DFT results

r2SCAN shifted to the HSE06 gap run on BaLaCuO4 in I4mm finished: calculated onset above band gap = 0.02 eV, onset of direct absorption at 10 per μm = 2.17 eV, direct absorption at 589 nm = 8.7 per μm, efficiency of an ideal solar cell 0.5 μm thick by direct absorption = 23.9 %
r2SCAN run on Sc4AgAu2Ga in R-3m, #166 finished: mean Bader charge (Sc) = 1.59 e, mean Bader charge (Ag) = -1.16 e, mean Bader charge (Au) = -1.96 e, mean Bader charge (Ga) = -1.27 e